First-principles data

With DD-PBE0, we obtain for one F atom replacing one O atom in amorphous In-Ga-Zn oxide (In:Ga:Zn atomic ratio 2:1:3) (on the oxygen site formerly bound to gallium at 1.86 Å, zinc at 1.99 and 2.07 Å and indium at 2.24 Å) (remark: a learned potential made the glass; not checked against measurements; one site in one model) a transition level below conduction band (+1/-1) of -0.27 eV. With HSE06 (relaxed in HSE06), we obtain for one N atom replacing one O atom in amorphous In-Ga-Zn oxide (In:Ga:Zn atomic ratio 1:1:4) (threefold O site in the pristine host, with Ga at 1.83 Å, Zn at 1.98 Å and In at 2.05 Å) (remark: a learned potential made the glass; not checked against measurements, and a related check on crystals missed; one site in one model) a transition level below conduction band (+1/0) of 0.61 eV, a transition level below conduction band (0/-1) of 0.48 eV, a transition level above valence band (+1/-1) of 1.77 eV, a transition level above valence band (+1/0) of 1.71 eV and a transition level above valence band (0/-1) of 1.84 eV. Calculations on one N atom replacing one O atom in amorphous In-Ga-Zn oxide (In:Ga:Zn atomic ratio 3:1:1) (O site, original bond lengths 1.91 Å (Zn), 2.02 Å (In), 2.03 Å (In)) with HSE06 (relaxed in HSE06) (remark: a learned potential made the glass; not checked against measurements, and a related check on crystals missed; one site in one model) yield a transition level below conduction band (+1/0) of 0.41 eV, a transition level below conduction band (0/-1) of 0.60 eV, a transition level above valence band (+1/-1) of 1.81 eV, a transition level above valence band (+1/0) of 1.91 eV and a transition level above valence band (0/-1) of 1.71 eV. Calculations on the N_O defect in melt-quenched amorphous InGaZnO4 (quench rate: 3 K/ps) (on the oxygen site formerly bound to gallium at 1.88 Å, zinc at 2.02 and 2.10 Å and indium at 2.29 Å) with HSE06 (remark: a learned potential made the glass; not checked against measurements, and a related check on crystals missed; a single hole may be bound too weakly; one site in one model) yield a transition level below conduction band (0/-1) of 0.85 eV and a transition level above valence band (0/-1) of 1.74 eV. With r²SCAN, we obtain for interstitial O2 in amorphous In-Zn-O (In:Zn = 1:3) (averaged over sites lining the voids) (remark: a learned potential made the glass; not checked against measurements, and a related check on crystals missed) a transition level below conduction band (0/-2) of 0.26 eV, a transition level below conduction band (0/-1) of 0.43 eV and a transition level below conduction band (-1/-2) of 0.09 eV. With DD-PBE0, we obtain for amorphous indium zinc oxide (In:Zn = 5:1 in atomic ratio) with interstitial oxygen (at a site where it rests at charge 0 as a peroxide ion, with O bonded to In at 2.24 Å, In at 2.26 Å, In at 2.48 Å, and O bonded to Zn at 1.99 Å, In at 2.16 Å, In at 2.47 Å) (remark: a learned potential made the glass; not checked against measurements, and a related check on crystals missed; one site in one model) a transition level below conduction band (0/-2) of 0.84 eV and a transition level above valence band (0/-2) of 1.68 eV. With DD-PBE0, we obtain for amorphous indium gallium oxide (In:Ga = 2:1 in atomic ratio) with interstitial oxygen (site where it relaxes to a peroxide ion in the 0 charge state, with one O coordinated to In at 2.15 and 2.15 Å and the other to Ga at 1.93 Å and In at 2.30 Å) (remark: a learned potential made the glass; not checked against measurements, and a related check on crystals missed; a single hole may be bound too weakly; one site in one model) a transition level below conduction band (0/-1) of 0.29 eV, a transition level below conduction band (-1/-2) of 1.42 eV, a transition level above valence band (0/-1) of 3.02 eV and a transition level above valence band (-1/-2) of 1.90 eV. Calculations on oxygen interstitial (O_i) in a-In-Ga-Zn-O with In:Ga:Zn = 2:3:1 (peroxo species when q = 0, r(O–In) = 2.11, 2.17 Å and, for the partner atom, r(O′–In) = 2.12, 2.12 Å) with r²SCAN (remark: a learned potential made the glass; not checked against measurements, and a related check on crystals missed; the RPA puts such levels lower in energy; one site in one model) yield a transition level below conduction band (0/-2) of 1.14 eV. With DD-PBE0, we obtain for a defect of charge +2 consisting of holes self-trapped as a peroxide in an amorphous oxide of indium, gallium and zinc in the atomic ratio 3:2:1 (on atoms at most a few Å from an O site at the VB maximum, starting bond distances to Zn/In/In = 1.90/2.08/2.10 Å) (remark: a learned potential made the glass; not checked against measurements, and a related check on crystals missed; one site in one model) a transition level below conduction band (+2/0) of 1.77 eV and a transition level above valence band (+2/0) of 1.51 eV. Calculations on an interstitial O2 molecule in amorphous Ga-Zn oxide (Ga:Zn = 2:1) (at a site beside a void where it rests at charge 0 as a triplet O2 molecule, with O bonded to Zn at 2.34 Å, and O bonded to no metal) with HSE06 (relaxed in HSE06) (remark: a learned potential made the glass; not checked against measurements, and a related check on crystals missed; one site in one model; includes a lasting rearrangement of the glass) yield a transition level below conduction band (0/-2) of 0.94 eV and a transition level below conduction band (0/-1) of 1.18 eV. Calculations on an interstitial O2 in amorphous InGaZnO_x (In:Ga:Zn = 1:1:2) (cavity-adjacent position occupied in the 0 charge state by spin-triplet O2, both O atoms uncoordinated by metal) with r²SCAN (remark: a learned potential made the glass; not checked against measurements, and a related check on crystals missed; one site in one model) yield a transition level below conduction band (0/-1) of 0.34 eV. Calculations on interstitial O2 in amorphous In-Ga-O (In:Ga = 1:1) (cavity-adjacent position occupied in the 0 charge state by spin-triplet O2, both O atoms uncoordinated by metal) with HSE06 (remark: a learned potential made the glass; not checked against measurements, and a related check on crystals missed; one site in one model) yield a transition level below conduction band (0/-2) of 0.43 eV, a transition level below conduction band (0/-1) of 0.50 eV and a transition level below conduction band (-1/-2) of 0.36 eV. With HSE06 (relaxed in HSE06), we obtain for O-site vacancy in the amorphous phase of In2O3 (mean over samples) (remark: a learned potential made the glass; not checked against measurements; the RPA puts such levels lower in energy; some of its traps are shallow in r2SCAN, and may ionise in a larger cell) a transition level below conduction band (+2/0, between each charge's most stable site) of -0.58 eV. With HISS, we obtain for oxygen interstitial (O_i) in a-In-Ga-Zn-O with In:Ga:Zn = 1:3:2 (site relaxing to a peroxide at q = 0, with O–Ga = 1.87 Å and O–Zn = 2.07 Å on one O, O–In = 2.19 and 2.25 Å on the other) (remark: a learned potential made the glass; not checked against measurements, and a related check on crystals missed; one site in one model) a transition level below conduction band (0/-2) of 1.56 eV and a transition level above valence band (0/-2) of 2.12 eV. With DD-PBE0, we obtain for oxygen interstitial (O_i) in a-In-Ga-Zn-O with In:Ga:Zn = 3:1:2 (site forming a peroxide in charge state 0, one O bonded to Ga (1.86 Å) and In (2.27 Å), the other to Zn (2.02 Å) and In (2.32 Å)) (remark: a learned potential made the glass; not checked against measurements, and a related check on crystals missed; a single hole may be bound too weakly; one site in one model) a transition level below conduction band (0/-1) of 0.35 eV, a transition level below conduction band (-1/-2) of 1.31 eV, a transition level above valence band (0/-1) of 2.75 eV and a transition level above valence band (-1/-2) of 1.79 eV. Calculations on hydrogen interstitial (H_i) in a-In-Ga-Zn-O with In:Ga:Zn = 2:2:1 (sample #7, 168 atoms) with HISS (remark: a learned potential made the glass; not checked against measurements) yield a transition level below conduction band (+1/-1, between each charge's most stable site, counting only the hydride at -1) of -0.59 eV and a transition level below conduction band (+1/-1, between each charge's most stable site) of -0.26 eV. Calculations on oxygen vacancy in amorphous gallium–zinc oxide (Ga:Zn atomic ratio 1:2) (sample #5, 156 atoms) with HSE06 (remark: a learned potential made the glass; not checked against measurements; the RPA puts such levels lower in energy) yield a transition level below conduction band (+2/0, between each charge's most stable site) of 0.18 eV. With HISS, we obtain for a substitutional nitrogen impurity (N_O) in an amorphous oxide of In and Ga in the atomic ratio 3:1 (original O-site coordination: 1 Ga + 3 In at 1.91, 2.20, 2.21 and 2.33 Å, respectively) (remark: a learned potential made the glass; not checked against measurements, and a related check on crystals missed; a single hole may be bound too weakly; one site in one model) a transition level below conduction band (+1/0) of 0.20 eV, a transition level below conduction band (0/-1) of 1.68 eV, a transition level above valence band (+1/0) of 3.02 eV and a transition level above valence band (0/-1) of 1.53 eV. With DD-PBE0, we obtain for oxygen vacancy in amorphous indium–gallium–zinc oxide (In:Ga:Zn atomic ratio 10:1:1) (sample #1, 177 atoms) (remark: a learned potential made the glass; not checked against measurements) a transition level below conduction band (+2/0, between each charge's most stable site) of -0.23 eV. Calculations on interstitial O2 in amorphous In-Zn-O (In:Zn = 1:1) (cavity-adjacent position occupied in the 0 charge state by spin-triplet O2, both O atoms uncoordinated by metal) with HSE06 (remark: a learned potential made the glass; not checked against measurements, and a related check on crystals missed; one site in one model) yield a transition level below conduction band (0/-2) of 0.22 eV, a transition level below conduction band (0/-1) of 0.46 eV and a transition level below conduction band (-1/-2) of -0.02 eV. With HISS, we obtain for oxygen interstitial in a-Ga2O3 (peroxo species when q = 0, r(O–Ga) = 1.93, 2.05 Å and, for the partner atom, r(O′–Ga) = 1.85, 2.02 Å) (remark: a learned potential made the glass; not checked against measurements, and a related check on crystals missed; a single hole may be bound too weakly; one site in one model) a transition level below conduction band (0/-1) of 1.79 eV, a transition level below conduction band (-1/-2) of 2.64 eV, a transition level above valence band (0/-1) of 2.93 eV and a transition level above valence band (-1/-2) of 2.08 eV. Calculations on the V_O+H complex in a-GaZnO with Ga:Zn = 1:1 (average, 9 sites, each with 2 Ga + 1 Zn around it) with HSE06 (remark: a learned potential made the glass; not checked against measurements; the RPA puts such levels lower in energy; some of its traps are shallow in r2SCAN, and may ionise in a larger cell) yield a transition level below conduction band (+1/-1) of 0.02 eV and a transition level below conduction band (+1/-1, after any downhill hop at each charge) of -0.08 eV. With r²SCAN, we obtain for amorphous indium zinc oxide (In:Zn = 1:5 in atomic ratio) with interstitial oxygen (at a site where it rests at charge 0 as a peroxide ion, with O bonded to Zn at 1.96 Å, Zn at 2.01 Å, Zn at 2.17 Å, and O bonded to Zn at 2.05 Å, In at 2.20 Å) (remark: a learned potential made the glass; not checked against measurements, and a related check on crystals missed; the RPA puts such levels lower in energy; one site in one model) a transition level below conduction band (0/-2) of 0.48 eV. Calculations on the V_O+H complex in a-GaZnO with Ga:Zn = 5:1 (average, 5 sites, each with 2 Ga + 1 Zn around it) with HSE06 (remark: a learned potential made the glass; not checked against measurements; the RPA puts such levels lower in energy) yield a transition level below conduction band (+1/-1) of -0.16 eV and a transition level below conduction band (+1/-1, after any downhill hop at each charge) of -0.23 eV.